potassium silver carbonate [Pcca, #54] was studied in r2SCAN, where its a equals 5.681 Å, its unit-cell edge length b equals 10.30 Å and its unit-cell edge length c equals 5.875 Å.
Within HSE06, Na2ZnSnS4 [I-42m, #121] is found to have a theoretical energy gap of 2.6 eV. In experiments on Na2ZnSnS4 (tetragonal, I-4), the band gap is 3.1 eV.
PtPdV6Si4 [Pm, #6] was studied in HSE06 (remark: doubtful: it includes the strain energy of another functional's geometry), where its formation energy per atom equals -0.5 eV atom⁻¹.
Within LDA, AuInSb(1 1 0) surface [F-43m, #216] (slab thickness = 7.1 Å) (remark: doubtful) is found to have a N(E) within ~0.2 eV of E_F of 0.465 states/eV per atom.